Computed values

In7P2Sb5 (space group P1), Ge substituting for Sb (site 5 of 5), 1 in 10; PET-MAD-S 1.6 (machine-learned potential); ΔE_sub 0.7 eV